Compound & Space group & Case & Theory & Result \\
\hline
TiAu2Sn & P4/mmm & - & rev-vdW-DF2 & mean density of states in a window of roughly ±0.4 eV centred on E$_F$ 0.711 states/eV per atom \\
Ti$_3$FeIr$_2$ & P4/mmm, #123 & (1 1 0) surface plane, 10.3 Å film & GGA-PBEsol & calculated band gap 0.00 eV \\